Computed values

PBEsol gives intergranular oxygen diffusion along the Σ3(111)[1-10] symmetrical tilt boundary in fcc iridium (remark: the same calculation in r2SCAN missed its lab check) a relative energy of substitutional O, referenced to the most stable O state there of 0.00 eV and an energy of interstitial O above the most favourable O configuration there of 0.34 eV. RPBE predicts that O grain boundary diffusion along the Σ9 (114)[1-10] symmetric tilt boundary in fcc Cu (remark: the same calculation in r2SCAN missed its lab check) has a relative energy of substitutional O, referenced to the most stable O state there of 0.45 eV and an energy of interstitial O above the most favourable O configuration there of 0.00 eV. PBEsol predicts that O diffusion in bulk Mo (remark: the same calculation in r2SCAN missed its lab check) has a relative energy of substitutional O, referenced to the most stable O state there of 0.28 eV.